First-principles data

PBE0-D3(BJ) run on the gas-phase reaction Ir(EtCp)(CO)2 + NH3 → Ir(NH2)(CO)2 + EtCpH (remark: not checked against measurements; the saddle lies below the separated products; the barrier from the reactants' complex may be much higher) finished: single-step enthalpy barrier at 298 K from separated reactants = 106.4 kJ mol⁻¹, single-step activation entropy from isolated reactants at T = 298 K, p = 1 bar = -157 J/(mol K)
PBE0-D3(BJ) run on gas-phase reaction PH2(NMe2) → PH + HNMe2 (remark: not checked against measurements; the saddle lies below the separated products; the products need a change of spin) finished: ΔH‡ (298 K), one step = 205.3 kJ mol⁻¹, single-step entropy of activation, ΔS‡, at 298 K and 1 bar = -5 J/(mol K)
PBE0-D3(BJ)//ωB97X-D3(BJ) run on oxidative addition MoCl4(g) + NH3(g) → MoH(NH2)Cl4(g) (remark: the same calculation in ωB97M-V missed its lab check on activation energies) finished: H(TS) − H(separated reactants) at 298 K on the triplet (S = 1) surface = 246.0 kJ mol⁻¹
PBE0-D3(BJ)//ωB97X-D3(BJ) run on gas-phase abstraction WH2Cp2 + H → WHCp2 + H2 (remark: the same calculation in ωB97M-V missed its lab check on activation energies; strong spin-orbit coupling is left out) finished: ΔH‡ (298 K, doublet path, vs. separated reactants) = -50.0 kJ mol⁻¹
PW6B95-D3(BJ)//ωB97X-D3(BJ) run on gas-phase abstraction Ru(cymene)(tmm) + OH → Ru(cyclo[C(C(CH3)2)CHCHC(CH3)CHCH])(tmm) + H2O, cymene: p-cymene, tmm: trimethylenemethane (remark: the same calculation in ωB97M-V missed its lab check on activation energies) finished: ΔH‡ (298 K, doublet path, vs. separated reactants) = -39.6 kJ mol⁻¹
r2SCAN-D4//ωB97X-D3(BJ) run on gas-phase reaction WF6 + Si(NH2)4 → W(NHSi(NH2)3)F5 + HF, second reactant: a molecular model of an amino group; surface modeled: silicon nitride (remark: not checked against measurements; another of the model's groups binds in the highest saddle, which may lie too low) finished: enthalpy barrier at 298 K with respect to the free reactants on the singlet potential energy surface = 52.5 kJ mol⁻¹
CCSD(T)//ωB97X-D3(BJ) run on gas-phase reaction SiCl3(CH2CH2CH3) + SiH3OH → SiCl2(OSiH3)(CH2CH2CH3) + HCl, second reactant: a molecular model of a lone silanol, in its smallest model; surface modeled: silica (remark: not checked against measurements; part of the path wasn't followed, so the barrier may be higher) finished: enthalpy barrier at 298 K with respect to the free reactants on the singlet potential energy surface = 65.8 kJ mol⁻¹
PW6B95-D3(BJ)//ωB97X-D3(BJ) run on oxidative addition RhCl(PF3)(g) + CH3CH2I(g) → Rh(C2H5)ClI(PF3)(g) (remark: the same calculation in ωB97M-V missed its lab check on activation energies; backside and radical paths weren't searched) finished: H(TS) − H(separated reactants) at 298 K on the triplet (S = 1) surface = 5.1 kJ mol⁻¹
CCSD(T)//PBE0-D3(BJ) run on gas-phase reaction Ge(OMe)4 + H2O → Ge(OH)(OMe)3 + MeOH (remark: not checked against measurements; the barrier from the reactants' complex may be much higher) finished: single-step enthalpy barrier at 298 K from separated reactants = 58.0 kJ mol⁻¹
PBE0-D3(BJ) run on gas-phase reaction BH2(OtBu) → BH + tBuOH (remark: not checked against measurements; the saddle lies below the separated products) finished: ΔH‡ (298 K), one step = 440.2 kJ mol⁻¹, single-step entropy of activation, ΔS‡, at 298 K and 1 bar = 14 J/(mol K)
ωB97M(2)//PBE0-D3(BJ) run on gas-phase reaction Mo(EtCp)(CO)2(NO) + H2 → MoH(CO)2(NO) + EtCpH (remark: not checked against measurements; the saddle lies below the separated products; oxidative addition wasn't searched) finished: single-step enthalpy barrier at 298 K from separated reactants = 255.7 kJ mol⁻¹
PBE0-D3(BJ) run on the gas-phase reaction PH2(NHMe) → PH + MeNH2 (remark: not checked against measurements; the products need a change of spin) finished: ΔH‡ (298 K), one step = 221.9 kJ mol⁻¹, single-step entropy of activation, ΔS‡, at 298 K and 1 bar = -2 J/(mol K)
PBE0-D3(BJ)//ωB97X-D3(BJ) (ωB97X-V for some structures) run on oxidative addition Ru(C6H6)(g) + HCl(g) → RuH(C6H6)Cl(g) (remark: the same calculation in ωB97M-V missed its lab check on activation energies; spin-contaminated) finished: enthalpy barrier at 298 K with respect to the free reactants on the singlet potential energy surface = -11.0 kJ mol⁻¹
PBE0-D3(BJ)//ωB97X-D3(BJ) run on gas-phase ligand exchange Rh(acac)(cod) + Si2H6 → RhH(cod) + CH3C(O)CHC(CH3)OSiH2SiH3, acac: acetylacetonate, cod: 1,5-cyclooctadiene (remark: not checked against measurements; the saddle lies below the separated products) finished: enthalpy barrier at 298 K with respect to the free reactants on the singlet potential energy surface = 72.4 kJ mol⁻¹
ωB97M-V//PBE0-D3(BJ) run on the gas-phase reaction Si(nPr)4 → SiH(nPr)3 + propene (remark: not checked against measurements) finished: ΔH‡ (298 K), one step = 343.3 kJ mol⁻¹, one-step activation free energy at 298 K and 1 bar = 344 kJ mol⁻¹, one-step activation free energy at 500 K and 1 bar = 343 kJ mol⁻¹, one-step activation free energy at 700 K and 1 bar = 341 kJ mol⁻¹
PW6B95-D3(BJ)//ωB97X-D3(BJ) run on the gas-phase protolysis Ru(EtCp)(dmpd) + N2H4 → Ru(NH2NH)(EtCp) + Hdmpd, Hdmpd: 2,4-dimethyl-1,3-pentadiene, dmpd: 2,4-dimethylpentadienyl (remark: the same calculation in ωB97M-V missed its lab check on activation energies; the saddle lies below the separated products) finished: enthalpy barrier at 298 K with respect to the free reactants on the singlet potential energy surface = 84.7 kJ mol⁻¹